Simulation summary

Q: What does r²SCAN give for NbGaGe (Cmcm)?
A: The cohesive energy (E_coh) is 4.72 eV atom⁻¹ and the total DOS at the Fermi energy is 0.23 per eV per atom.

Q: What does r²SCAN give for hexagonal BeC3Si2 (P63/mmc)?
A: The cohesive energy (E_coh) is 5.93 eV atom⁻¹.